Simulation summary

compound & symmetry & system & theory & remark & distance from the Ag atom to its nearest neighbour, Te (charge 0) [Å] & displacement of the Ag atom from the lattice site (charge 0) [Å] & distance from the Ag atom to its nearest neighbour, Te (charge -2) [Å] & displacement of the Ag atom from the lattice site (charge -2) [Å] \\
\hline
rhombohedral Bi2Te3 & R-3m & Ag on Bi's site & HSE06 & this charge state isn't settled & 2.86 & 0.46 & 2.77 & 0.84 \\